Computed values

Q: What does r²SCAN give for tantalum diffusion by exchange with a vacancy in AlTi<sub>2</sub>N (P6<sub>3</sub>/mmc) (on Al's site, paired with a vacancy of Al) (remark: not checked against measurements; activation energies built on it missed their lab check)?
A: The migration energy in the (001) plane is 1.05 eV and the energy of the highest solute–vacancy exchange transition state above the lowest-energy solute–vacancy pair is 1.05 eV.

Q: What does r²SCAN give for a Ga atom (bonded to 5 O; 3.45 Å from the defect) at an O vacancy with one H 4.1 Å away (charge -1; as H on metal; the missing O was bonded to 2 Ga and 1 Zn; the metals nearest to the vacant site are In at 2.0 Å, In at 2.1 Å, In at 2.4 Å, Ga at 2.8 Å and Ga at 3.5 Å) in amorphous InGaZnO4 (remark: such values missed their lab check; a learned potential made the glass; it may ionize in a larger cell; metals trap two of the electrons, and in HSE06 such forms are almost never as stable as charge +1)?
A: The ⁷¹Ga C_Q is -13.4 MHz and the quadrupolar asymmetry parameter η<sub>Q</sub> is 0.40.